First-principles data

Q: What does r2SCAN meta-GGA give for La2CuTcO6 (space group P21/c)?
A: The D_calc is 7.05 g/cm³, the energy relative to the most stable decomposition products is 14 meV/atom and the cohesive energy Ec is 6.08 eV/atom.

Task: estimate the r2SCAN meta-GGA result for orthorhombic BaTe2O6 (space group Cmcm, #63).
Answer: D_calc 6.12 g/cm³, energy relative to the most stable decomposition products -21 meV/atom and cohesive energy Ec 4.30 eV/atom

Task: estimate the r2SCAN meta-GGA result for monoclinic Y4NiAs (space group P21/m, #11).
Answer: D_calc 5.51 g/cm³, energy relative to the most stable decomposition products 91 meV/atom, cohesive energy Ec 4.65 eV/atom and D(EF) 0.76 per eV per atom

Q: What does r²SCAN+rVV10 give for hexagonal CsCaCl3 (space group P63/mmc, #194)?
A: The D_calc is 2.94 g/cm³, the energy relative to the most stable decomposition products is 29 meV/atom and the cohesive energy Ec is 4.05 eV/atom.
As measured, CsCaCl3 (Pm-3m) has a density of 2.9 g/cm³.

Q: What does r2SCAN meta-GGA give for tetragonal Na2ZnH4 (space group I-42d, #122)?
A: The D_calc is 1.94 g/cm³, the energy relative to the most stable decomposition products is 15 meV/atom and the cohesive energy Ec is 2.07 eV/atom.

Task: estimate the r²SCAN+D4 result for triclinic CN2S2Cl2 (space group P-1, #2).
Answer: D_calc 2.08 g/cm³

Q: What does r2SCAN meta-GGA give for monoclinic GdMg3Ir5B (space group P2/m, #10)?
A: The D_calc is 13.14 g/cm³, the cohesive energy Ec is 5.55 eV/atom and the D(EF) is 0.47 per eV per atom.

Q: What does r²SCAN+rVV10 give for tetragonal PbZrF8 (space group I-4m2, #119)?
A: The D_calc is 6.04 g/cm³, the energy relative to the most stable decomposition products is 23 meV/atom and the cohesive energy Ec is 4.69 eV/atom.